At the r2SCAN+rVV10 with HSE06 band edges level, the PtTeSe/HfSeS vdW heterojunction (remark: this method failed a lab check: barrier for holes) shows a valence band step from PtTeSe to HfSeS of -0.472 eV.
At the r2SCAN+rVV10 with HSE06 band edges level, the CaI2/PtSe2 vdW heterojunction (remark: this method failed a lab check: barrier for holes) shows a valence band step from CaI2 to PtSe2 of 1.27 eV.
According to r2SCAN+rVV10 with HSE06 band edges, InOBr on WTeSe (remark: this method failed a lab check: barrier for holes) has a valence band step from InOBr to WTeSe of 2.49 eV.
According to r2SCAN+rVV10 with HSE06 band edges, the arsenene/BiI3 vdW heterojunction (remark: this method failed a lab check: barrier for holes) has a valence band step from arsenene to BiI3 of -1.13 eV.
According to r2SCAN+rVV10 with HSE06 band edges, the PtSe2/ZrNBr vdW heterojunction (remark: this method failed a lab check: barrier for holes) has a valence band step from PtSe2 to ZrNBr of -1.18 eV.
According to r2SCAN+rVV10 with HSE06 band edges, the MoTeSe/HfSe2 vdW heterojunction (remark: this method failed a lab check: barrier for holes) has a valence band step from MoTeSe to HfSe2 of -0.0929 eV.
At the r2SCAN+rVV10 with HSE06 band edges level, the ZrSeS/HfSe2 vdW heterojunction (remark: this method failed a lab check: barrier for holes) shows a valence band step from ZrSeS to HfSe2 of 0.357 eV.
According to r2SCAN+rVV10 with HSE06 band edges, the WSSe/ZnPS3 vdW heterojunction (remark: this method failed a lab check: barrier for holes) has a valence band step from WSSe to ZnPS3 of -1.57 eV.
According to r2SCAN+rVV10 with HSE06 band edges, PtTeSe on MoTeSe (remark: this method failed a lab check: barrier for holes) has a valence band step from PtTeSe to MoTeSe of -0.171 eV.
According to r2SCAN+rVV10 with HSE06 band edges, the CdPSe3/PtSSe vdW heterojunction (remark: this method failed a lab check: barrier for holes) has a valence band step from CdPSe3 to PtSSe of 0.272 eV.
According to r2SCAN+rVV10 with HSE06 band edges, the SnS2/ZrNCl vdW heterojunction (remark: this method failed a lab check: barrier for holes) has a valence band step from SnS2 to ZrNCl of -0.00552 eV.
According to r2SCAN+rVV10 with HSE06 band edges, the SnSe2/ZrS3 vdW heterojunction (remark: this method failed a lab check: barrier for holes) has a valence band step from SnSe2 to ZrS3 of -0.170 eV.